When the (10-10) surface of Mg3La3IrPd2 in P-62m (6.5 Å film) is calculated with r2SCAN meta-GGA, the average DOS within approximately ±0.2 eV of the Fermi level is 0.689 states/eV per atom.